Q: What does r2SCAN meta-GGA give for monoclinic GdY3(PO4)4 (Cm, #8)?
A: The hole mass along the b-axis is 2.4 m₀, the effective mass of holes in the [10−1] direction is 2.6 m₀ and the effective mass of holes in the [101] direction is 8.6 m₀.

Q: What does r2SCAN meta-GGA give for tetragonal zinc nickel cyanide (P42/mcm, #132)?
A: The mh (∥ ab) is 34 m₀.

Task: estimate the r2SCAN meta-GGA result for BaSr3Sn4O12 (Pm).
Answer: effective mass of holes in the [101] direction 1.8 m₀, hole mass along the b-axis 2.1 m₀ and effective mass of holes in the [10−1] direction 2.8 m₀

Task: estimate the r²SCAN+rVV10 result for Pb2ZnO2Cl2 (C2/m).
Answer: hole mass along the b-axis 0.84 m₀, hole mass 15° off the bc-plane normal 1.2 m₀ and effective mass of holes at 15° to the c-axis 1.9 m₀

Q: What does r²SCAN+rVV10 give for hexagonal TlAs4O6I (P6/mmm, #191)?
A: The mh (∥ ab) is 0.68 m₀ and the effective hole mass along the crystallographic c axis is 2.9 m₀.

Task: estimate the r²SCAN+rVV10 result for monoclinic Li3VO4·8H2O (Pc, #7).
Answer: hole mass along the b-axis 9.5 m₀, hole eff. mass (12° from a) 18 m₀ and hole effective mass mh* at 12° from the (001) normal 49 m₀

Task: estimate the r²SCAN+rVV10 result for TlTaOBr2Cl2 (C2).
Answer: hole effective mass mh* at 4° from the (001) normal 0.34 m₀, hole eff. mass (4° from a) 1.1 m₀ and hole mass along the b-axis 1.4 m₀

Task: estimate the r²SCAN+U+rVV10 result for monoclinic TlMnBr6 (C2/m, #12).
Answer: effective mass of holes in the [101] direction 0.80 m₀, effective mass of holes in the [10−1] direction 19 m₀ and hole mass along the b-axis 23 m₀

Task: estimate the r²SCAN+U result for monoclinic ZnNiPuO6 (C2/c, #15).
Answer: hole effective mass along a direction 29° from [10−1] 4.7 m₀, effective mass of holes in the [101] direction 11 m₀ and hole mass along the b-axis 18 m₀

Q: What does r2SCAN meta-GGA give for rhombohedral Li6WO6 (R-3, #148)?
A: The mh (∥ ab) is 3.2 m₀ and the effective hole mass along the crystallographic c axis is 4.2 m₀.

Q: What does r2SCAN meta-GGA give for K2Al2O3F2 (C2/m)?
A: The hole mass along the a-axis is 1.2 m₀ and the hole mass along the b-axis is 4.6 m₀.

Task: estimate the r2SCAN meta-GGA result for monoclinic Sr2PuO5 (C2/c, #15).
Answer: effective hole mass along the crystallographic c axis 4.2 m₀ and effective mass of holes normal to the (100) plane 16 m₀